Compound; Space group; Case; Functional; Remark; Result; experiment
Si3Ge2Sn; I-4m2; -; WC; doubtful: it includes the strain energy of another functional's geometry; formation energy per atom 0.1 eV atom⁻¹; -
TiPtGe; P-6m2; -; hybrid DFT (HSE06); -; "c33 266.3 GPa; c44 71.91 GPa; Hill-averaged Poisson ratio 0.330; polycrystalline P-wave velocity 4.987 km/s; transverse elastic wave velocity in the polycrystal 2.510 km/s; Θ_D (elastic) 338.4 K"; -
Mg2SiO4; I-42d; -; hybrid DFT (HSE06); -; calculated bandgap 6.4 eV; Mg2SiO4 (forsterite, Pnma): band gap = 7.8 eV
RbKPdCl4; Pmmm; -; hybrid DFT (HSE06); -; frequency of the highest optical mode at Γ in the computed cell 327.1 cm⁻¹; -
NbRuNiAl; I-4m2; -; DFT (r2SCAN); -; lowest optical-branch frequency at the BZ center (negative for an imaginary mode) 147.5 cm⁻¹; -
ZnInAsSe; R3m; -1% equibiaxial strain in (0001); DFT (r2SCAN); -; average volume per atom 25 Å³ per atom; -
BeAg2I4; I-42m; -; DFT (r2SCAN); -; conduction-band effective mass 0.26 m_e; -
K2YO6Cl; Fm-3m; -; DFT-PBEsol; -; "Hill-averaged shear modulus G_H 85.85 GPa; isotropic Young's modulus in the Voigt–Reuss–Hill (VRH) scheme 210.3 GPa; c11 254.6 GPa; c12 63.95 GPa; c44 80.05 GPa; Hill-averaged Poisson ratio 0.225"; -
RuPd; P4/nmm; -; DFT-PBEsol; -; "basal-plane resistivity due to electron-phonon scattering at 300 K 7.272 micro-ohm cm; c-axis ρ_e-ph at 300 K 16.41 micro-ohm cm; total EPC strength λ 0.468; mean free path of electrons at 300 K 7.524 nm"; -
Hf2V3Pt; R-3m; ε = +1.5% along [0001], all other strain components zero; DFT-PBEsol; -; lowest optical-branch frequency at the BZ center (negative for an imaginary mode) 105.3 cm⁻¹; -
ZrCo4Cu; F-43m; -; DFT-PBEsol; -; "unit-cell parameter a 6.644 Å; density 8.846 g/cm³; average nearest-neighbor distance 2.475 Å; average nearest-neighbor distance around Co (CN = 6) 2.349 Å"; -
MoTa2W3; P2/m; -; DFT-PBEsol; -; "lowest optical-branch frequency at the BZ center (negative for an imaginary mode) 108.4 cm⁻¹; total EPC strength λ 0.211; mean free path of electrons at 300 K 20.32 nm"; -
Mg2CoPtSb2; P-4m2; -; r2SCAN-L; -; average volume per atom 20 Å³ per atom; -
Sn2PbSi; I-42d; -; DFT (LDA); -; average volume per atom 30 Å³ per atom; -
hexagonal MnCoGe; -; +1.5% uniaxial deformation along [11-20]; DFT (r2SCAN); without LO-TO splitting; highest-frequency Γ mode without LO–TO splitting 302 cm⁻¹; -
CsPSO2; Immm; -; DFT (r2SCAN); doubtful; conduction-band effective mass 2.36 m_e; -
FrRb3Br4; Cmmm; -; PBEsol+D4+SOC; -; calculated min. direct gap 3.888 eV; -
Sn2TiS6; C2/m; -; rVV10; -; "density 3.916 g/cm³; average nearest-neighbor distance 2.536 Å; unit-cell parameter a 13.13 Å; lattice constant b 3.641 Å; lattice constant c 8.718 Å; lattice parameter β (conventional cell) 103.7 degrees"; -
NiSn2; Fm-3m; -; DFT-PBEsol; -; average volume per atom 20 Å³ per atom; -
Ca3SeO6; R-3; -; r2SCAN+rVV10; -; directional harmonic mean hole mass ⟨1/m_h*⟩⁻¹ 2.277 m_e; -
MgZn4O5; I4/m; -; hybrid DFT (HSE06); -; formation energy per atom -1.7 eV atom⁻¹; -
LaScNi4In2; P-6m2; -; DFT (r2SCAN); -; average volume per atom 18 Å³ per atom; -
Zn4SSe3; P3m1; -1% biaxial strain in the (0001) plane; GW (G0W0 from HSE06); -; calculated min. direct gap 3.047 eV; -
Li2SrSnTe2Se2; Fmm2; -; hybrid DFT (HSE06); -; calculated bandgap 1.7 eV; -
CsPdBr3; C2/m; -; hybrid DFT (HSE06); without LO-TO splitting; highest-frequency Γ mode without LO–TO splitting 266 cm⁻¹; -
Cs2PbCl2I2; I4/mmm; -; hybrid DFT (HSE06); -; calculated bandgap 3.2 eV; optical gap = 3.01 eV (diffuse reflectance)
NbVB2; Amm2; -; hybrid DFT (HSE06); -; bulk modulus K 290 GPa; -
SrCaPb2TeS3; Pm; -; DFT (LDA); doubtful: it includes the strain energy of another functional's geometry; formation energy per atom -1.3 eV atom⁻¹; -
W3Mo5; P4mm; -; PET-MAD-S 1.6 (machine-learned potential); -; bulk modulus K 202 GPa; -
Zn6SeTe5; R3; -; MACE-MPA-0+D3(BJ) (machine-learned potential); without LO-TO splitting; highest-frequency Γ mode without LO–TO splitting 199 cm⁻¹; -
Ti5TaIr2; P-4m2; -; SevenNet-l3i5 (machine-learned potential); -; lowest optical-branch frequency at the BZ center (negative for an imaginary mode) 78.08 cm⁻¹; -
Pb5SSe3Te; I4mm; -0.75% uniaxial deformation along [001]; DFT-PBEsol; -; "energy relative to the unstrained structure 0.381 meV atom⁻¹; σ (uniaxial, tension positive) -0.608 GPa"; -